Calculated properties

crystal  system  theory  remark  result
gaseous Rh(MeCp)(C4H6)  name: (butadiene)(methylcyclopentadienyl)rhodium  G0W0@ωB97X-D3(BJ)//ωB97X-D3(BJ)  not checked against measurements  binding energy of occupied level 19 counted down from the HOMO, degenerate levels counted once 21.3 eV; binding energy of occupied level 20 counted down from the HOMO, degenerate levels counted once 22.4 eV; binding energy of occupied level 21 counted down from the HOMO, degenerate levels counted once 23.8 eV; binding energy of occupied level 22 counted down from the HOMO, degenerate levels counted once 25.4 eV; binding energy of occupied level 23 counted down from the HOMO, degenerate levels counted once 26.9 eV
gaseous CoH(iPr-amd)  name: (N,N'-diisopropylacetamidinato)hydridocobalt  G0W0@ωB97X-D3(BJ)//ωB97X-D3(BJ)  not checked against measurements  binding energy of occupied level 19 counted down from the HOMO, degenerate levels counted once 12.7 eV; binding energy of occupied level 20 counted down from the HOMO, degenerate levels counted once 12.8 eV; binding energy of occupied level 21 counted down from the HOMO, degenerate levels counted once 12.8 eV; binding energy of occupied level 22 counted down from the HOMO, degenerate levels counted once 13.2 eV; binding energy of occupied level 23 counted down from the HOMO, degenerate levels counted once 13.4 eV; binding energy of occupied level 24 counted down from the HOMO, degenerate levels counted once 13.7 eV
gaseous ZrCl2(NMe2)  name: dichloro(dimethylamido)zirconium  G0W0@ωB97X-D3(BJ)//ωB97X-D3(BJ)  not checked against measurements  binding energy of occupied level 19 counted down from the HOMO, degenerate levels counted once 37.5 eV
gaseous PtCl(CO)2  name: dicarbonylchloroplatinum  G0W0@ωB97X-D3(BJ)//ωB97X-D3(BJ)  not checked against measurements  binding energy of occupied level 19 counted down from the HOMO, degenerate levels counted once 36.2 eV